CaIr2O4 in R-3m, rhombohedral
functional: r2SCAN+rVV10
density: 10.39 g/cm³
cohesive energy: 5.38 eV/atom

LaPt2Si in Cmcm, orthorhombic
functional: PBE
density: 11.42 g/cm³
energy above competing phases: -32 meV/atom
cohesive energy: 6.11 eV/atom
states at Fermi level: 0.61 per eV per atom

TiV2H6 in I4/mmm, tetragonal
functional: r2SCAN
density: 4.47 g/cm³
energy above competing phases: 24 meV/atom
cohesive energy: 3.46 eV/atom
states at Fermi level: 0.34 per eV per atom

K2PdPt2Se4 in Fmmm, orthorhombic
functional: r2SCAN
density: 6.18 g/cm³
energy above competing phases: 17 meV/atom
cohesive energy: 3.82 eV/atom

hafnium germanate (HfGeO4) in Cmcm, orthorhombic
functional: PBE
density: 6.46 g/cm³
energy above competing phases: 108 meV/atom
cohesive energy: 6.20 eV/atom

La2MgBi2I2 in R-3m, rhombohedral
functional: r2SCAN+rVV10
density: 6.22 g/cm³
energy above competing phases: 111 meV/atom
cohesive energy: 3.77 eV/atom

ordered ThI0.5Cl3.5 in C2, monoclinic
functional: r2SCAN+rVV10
density: 4.52 g/cm³

YPt2In in P63/mmc
functional: PBE
density: 11.97 g/cm³
energy above competing phases: -35 meV/atom
cohesive energy: 5.35 eV/atom
states at Fermi level: 0.59 per eV per atom